crystal & space group & system & theory & result & lab value \\
\hline
full-Heusler Fe$_2$VGa & - & - & DFT (r2SCAN) & E$_f$ -0.16 eV per atom & - \\
Mn$_2$Rh$_2$C & P4/mmm, no. 123 & - & DFT (r2SCAN) & E$_f$ -0.18 eV per atom & - \\
LaPdSb & P6$_3$mc, no. 186 & - & DFT (r2SCAN) & net magnetization 0.00 μB/atom & - \\
TiPd$_3$Si$_3$ & Immm, no. 71 & - & DFT (r2SCAN) & E$_f$ -0.60 eV per atom & - \\
CsFeMoO$_5$ & P2$_1$, no. 4 & double counting: following, kelvin: 600 & r2SCAN+DMFT at 600 K, paramagnetic & energy gap from paramagnetic DMFT 2.5 eV; largest screened local moment along one axis from paramagnetic DMFT 4.60 Bohr magnetons; largest equal-time local moment along one axis in DMFT 4.64 Bohr magnetons & - \\
Bi$_2$Te$_3$ (bismuth telluride) & C2/m, no. 12 & ISPIN = 1 & r2SCAN+rVV10 & density ρ 7.54 g/cc; E$_{coh}$ 2.77 eV per atom & Bi2Te3 (R-3m): density 7.7 g/cm³ (300 K), cohesive energy 2.34 eV per atom (heats of formation) \\
MoCo$_3$Ni$_3$ & Imm2, no. 44 & - & DFT (r2SCAN) & net magnetization 1.00 μB/atom & - \\
Ba2Sb2Te5 & P21 & - & DFT (r2SCAN) & density ρ 5.59 g/cc; E$_{coh}$ 3.28 eV per atom & - \\